crystal & symmetry & system & functional & transverse speed of sound in a polycrystal [km/s] & elastic Debye temperature [K] \\
\hline
YSc$_3$Sb$_3$Te & Immm, no. 71 & Immm atomic arrangement with 50% mixed pairs & PET-OMat-S (machine-learned potential) & 2.418 & 268.0 \\
NaLi$_2$AgI$_4$ & Ama2, no. 40 & - & PET-MAD-S 1.6+D3(BJ) (machine-learned potential) & 0.818 & 84.88 \\
Zr$_2$MnIr$_2$CuAl$_2$ & Fmm2, no. 42 & - & PET-OMat-S (machine-learned potential) & 2.542 & 341.1 \\
LaFeIrSi$_2$ & C2, no. 5 & - & PET-OMat-S (machine-learned potential) & 3.147 & 402.6 \\